First-principles data

Task: estimate the the study of a defect (r2SCAN, against HSE06's band edges) result for substitutional Ga on the Zn site ($\mathrm{Ga_{Zn}}$) in MgZn$_3$O$_4$ (magnesium zinc oxide) (#8).
Answer: defect formation energy at mid-gap under the most favorable growth conditions -1.16 eV

Q: What does the study of adsorption in HSE06+D4 (starting from r2SCAN's structures) give for the (001) facet of HfTi$_4$N$_4$ (hafnium titanium nitride) (#87)?
A: The HSE06+D4 adsorption energy of hydrogen is -0.64 eV, the E$_{ads}$ of OH (HSE06+D4) is -1.67 eV and the HSE06+D4 adsorption energy difference ΔE_H* − ΔE_OH* is 1.03 eV.

Task: estimate the RPBE result for the tetragonal Fe$_2$B(211) surface (#140).
Answer: vacuum work function 4.6 eV
When Fe2B (I4/mcm) is measured, the work function is 3.3 eV.

Q: What does the study of a defect (r2SCAN, against HSE06's band edges) give for interstitial Na in Mg3BN3 (P4/mmm)?
A: The defect formation energy at mid-gap under the most favorable growth conditions is 3.39 eV and the interstitial E$_f$ at E$_F$ = E$_g$/2 (elemental chemical potential) is 3.39 eV.

Q: What does r2SCAN, from the Fermi surface give for Er$_3$CuAu$_2$Al$_3$ intermetallic (#189)?
A: The mean plasma energy ħω_p is 3.99 eV.

Q: What does r²SCAN give for Nb$_3$MnFe$_8$ intermetallic (#160)?
A: The maximum atomic magnetic moment μ$_{max}$ is 3.68 Bohr magnetons, the magnetisation μ$_{0M}$ is 1.46 T, the magnitude of the spin polarization at the Fermi level is 30 % and the lowest energy among non-FM spin configurations, referenced to FM is 18 meV per magnetic atom.

Q: What does r²SCAN give for Sr$_2$NiTaO$_6$ (strontium nickel tantalum oxide) (#87) (face: (0 0 1))?
A: The area fraction of {001} facets in the Wulff shape is 3 %.

Q: What does HSE give for KNa$_2$ErI$_6$ (potassium sodium erbium iodide) (#5) (remark: 4f levels left out)?
A: The calculated energy gap is 4.4 eV.

Task: estimate the r²SCAN result for FeCo$_2$Ge$_3$ (iron cobalt germanide) (#51).
Answer: density 7.81 g/cc, E$_{hull}$ (compound itself excluded from the hull) 112 meV per atom, E$_{coh}$ 4.32 eV/atom and density of states at the Fermi level 0.45 per eV per atom

Task: estimate the evGW0 result for CuPt-type InGaP$_2$.
Answer: calculated energy gap 1.7 eV
Experiment gives it a band gap of 1.8 eV (spontaneously ordered sample, approximate value).

Q: What does r²SCAN give for TiSn2O4 (P42/mbc)?
A: The ε$_∞$ (r2SCAN) is 6.48.

Q: What does r²SCAN give for the (11$\bar{2}$6) facet of Ba$_3$MgRu$_2$O$_9$ (barium magnesium ruthenium oxide) (#194)?
A: The surface energy σ is 1.2 J m⁻².